First-principles data

monoclinic H₂SO₄ (C2/c) (at 3 gigapascals) was studied in PET-OMAD-S+D3(BJ) (machine-learned potential) (remark: without LO-TO splitting), where its highest zone-center phonon frequency equals 2634 cm-1.